{"formula": "Ir₃Mg₂NbSb₃", "sg": "Imm2", "xc": "r2SCAN", "mass per unit volume [g cm⁻³]": 9.92, "decomposition energy ΔE_d (compound minus competing phases) [meV/atom]": 24, "cohesive energy (E_coh) [eV per atom]": 4.87, "density of states at the Fermi energy [per eV per atom]": 0.56}
{"formula": "In₂N₃Ti₄", "sg": "P3̄m1", "xc": "r2SCAN", "mass per unit volume [g cm⁻³]": 6.54, "decomposition energy ΔE_d (compound minus competing phases) [meV/atom]": 55, "cohesive energy (E_coh) [eV per atom]": 5.57, "density of states at the Fermi energy [per eV per atom]": 0.44}
{"formula": "Ba₂GaIr", "sg": "P2₁/m", "xc": "r2SCAN", "mass per unit volume [g cm⁻³]": 6.73, "decomposition energy ΔE_d (compound minus competing phases) [meV/atom]": 60, "cohesive energy (E_coh) [eV per atom]": 3.91, "density of states at the Fermi energy [per eV per atom]": 0.66}
{"formula": "Au₂CsCuS₂", "sg": "C2/m", "xc": "r²SCAN+rVV10", "mass per unit volume [g cm⁻³]": 6.68, "decomposition energy ΔE_d (compound minus competing phases) [meV/atom]": 11, "cohesive energy (E_coh) [eV per atom]": 3.67}
{"formula": "B₂Ir₃Th", "sg": "P6/mmm", "xc": "r²SCAN+rVV10", "mass per unit volume [g cm⁻³]": 16.62, "cohesive energy (E_coh) [eV per atom]": 7.71, "density of states at the Fermi energy [per eV per atom]": 0.30}
{"formula": "Ca5Pd2Ge", "sg": "Ima2", "xc": "r2SCAN", "mass per unit volume [g cm⁻³]": 3.77, "decomposition energy ΔE_d (compound minus competing phases) [meV/atom]": 82, "cohesive energy (E_coh) [eV per atom]": 3.39, "density of states at the Fermi energy [per eV per atom]": 0.41}
{"formula": "CaZn2N2", "sg": "P-3m1", "xc": "r2SCAN", "mass per unit volume [g cm⁻³]": 5.39, "decomposition energy ΔE_d (compound minus competing phases) [meV/atom]": -95, "cohesive energy (E_coh) [eV per atom]": 3.47}
{"formula": "AgNSc₃", "sg": "Pm3̄m", "xc": "r2SCAN", "mass per unit volume [g cm⁻³]": 4.93, "decomposition energy ΔE_d (compound minus competing phases) [meV/atom]": 26, "cohesive energy (E_coh) [eV per atom]": 4.95, "density of states at the Fermi energy [per eV per atom]": 0.70}